monoclinic strontium orthogermanate (P21/c), substitutional N on the O site (N_O), Wyckoff site 4e at 0.28, 0.52, 0.06, growth conditions giving the lowest defect formation energy | r²SCAN with HSE06 band edges | formation energy with the Fermi level at midgap: 2.26 eV
cubic Mg6TiO8 (Fm-3m), substitutional Cl on the O site (Cl_O), Wyckoff site 24e at 0.23, 0, 0, growth conditions giving the lowest defect formation energy | r²SCAN with HSE06 band edges | formation energy with the Fermi level at midgap: 0.59 eV
orthorhombic GaAl4Sb5 (Imm2), native Sb interstitial (Sb_i), at the chemical potential limit most favorable to the defect | r²SCAN+rVV10 with HSE06 band edges | formation energy with the Fermi level at midgap: 3.28 eV
orthorhombic In2SnO5 (Cmcm), substitutional N on the O site (N_O), 4c site (0, 0.75, 0.25), most favorable growth conditions for this defect | r²SCAN with HSE06 band edges | formation energy with the Fermi level at midgap: 3.13 eV
tetragonal Ga2SiSe (I-42d), native Si interstitial (Si_i), at the chemical potential limit most favorable to the defect | r²SCAN with HSE06 band edges | formation energy with the Fermi level at midgap: 3.16 eV
monoclinic Ba2Mg3F10 (C2/m), substitutional O on the F site (O_F), 4i site, fractional coordinates 0.37, 0, 0.26, growth regime where this defect forms most readily | r²SCAN with HSE06 band edges | formation energy with the Fermi level at midgap: 1.32 eV
Al2BiSb (I-42d), Mg on Al's site, in the growth that favours it most | r²SCAN+rVV10 with HSE06 band edges | formation energy with the Fermi level at midgap: 0.31 eV
hexagonal Ca3SbBO3 (P63/mmc), Ca vacancy (V_Ca), 4f position, fractional coordinates 1/3, 2/3, 0.61, growth conditions that best promote this defect | r²SCAN with HSE06 band edges (remark: further charges may be stable) | formation energy with the Fermi level at midgap: 0.77 eV
rhombohedral Na4CdU3N8 (R-3m), Cd antisite on the Na site (Cd_Na), Wyckoff 3a, (x, y, z) = (0, 0, 0), μi fixed by the compound's decomposition products | r²SCAN with HSE06 band edges | formation energy with the Fermi level at midgap: 0.87 eV
Na3SmBr6 (R-3), interstitial H, in the growth that favours it most | r²SCAN+rVV10 with HSE06 band edges | formation energy with the Fermi level at midgap: 2.13 eV
tetragonal Ag2GaAlTe4 (I-4), Ga vacancy (V_Ga), at the chemical potential limit most favorable to the defect | r²SCAN+rVV10 with HSE06 band edges (remark: further charges may be stable) | formation energy with the Fermi level at midgap: 1.11 eV
cubic copper tantalum telluride (P-43m), Ta antisite on the Cu site (Ta_Cu), at the chemical potential limit most favorable to the defect | r²SCAN+rVV10 with HSE06 band edges | formation energy with the Fermi level at midgap: 2.15 eV